vanadium osmium boride (V₅Os₃B₁₂) [P6̄m2, hexagonal] was studied in r2SCAN meta-GGA, where its energy relative to competing phases equals 54 meV/atom and its DOS at the Fermi level equals 0.28 per eV per atom.
Within r2SCAN meta-GGA, ScMgNi₅ intermetallic [P1, triclinic] is found to have an energy relative to competing phases of 21 meV/atom.
Within r2SCAN meta-GGA, rubidium thallium bismuth fluoride (Rb₂TlBi₂F₁₀) [Pmmm, orthorhombic] (remark: with spin-orbit coupling) is found to have an energy relative to competing phases of 41 meV/atom.
Within r2SCAN+rVV10, NbNi3P3 [Amm2] is found to have an energy relative to competing phases of 41 meV/atom.
iron ruthenium oxide (FeRuO₄) [P2₁/c, monoclinic] was studied in r2SCAN meta-GGA, where its energy relative to competing phases equals 8 meV/atom.
Within r2SCAN meta-GGA, LiFe3Ni3SiP3 [P-6m2] is found to have an energy relative to competing phases of 18 meV/atom and a DOS at the Fermi level of 0.46 per eV per atom.
Within r2SCAN meta-GGA, Zn4BeO5 [P21] is found to have an energy relative to competing phases of 25 meV/atom.
Within r2SCAN meta-GGA, MnInAl2 [P4/nmm] is found to have an energy relative to competing phases of 34 meV/atom and a cohesive energy of 3.37 eV atom⁻¹.
magnesium indium oxide (Mg₂InO₄) [Cm, monoclinic] was studied in r2SCAN meta-GGA, where its energy relative to competing phases equals 96 meV/atom and its DOS at the Fermi level equals 0.12 per eV per atom.
Within r2SCAN meta-GGA, strontium magnesium aluminum nitride (Sr₂MgAlN₃) [P1̄, triclinic] is found to have an energy relative to competing phases of 106 meV/atom and a cohesive energy of 4.31 eV atom⁻¹.
AlAg₂BO₄ [P2₁/c, monoclinic] was studied in r2SCAN meta-GGA, where its energy relative to competing phases equals 69 meV/atom.
MgHf₃Mo intermetallic [P3, trigonal] was studied in r2SCAN meta-GGA, where its energy relative to competing phases equals 26 meV/atom and its DOS at the Fermi level equals 0.56 per eV per atom.